Simulation summary

WC-type MoP, -2.4% equibiaxial strain in (0001); PBEsol; average DOS within approximately ±0.2 eV of the Fermi level: 0.348 states/eV per atom; avg. Fermi velocity vF: 6.850 10⁵ m/s; strain energy Es: 21.11 meV atom⁻¹; average in-plane stress (σxx + σyy)/2 (tensile > 0): -10.07 GPa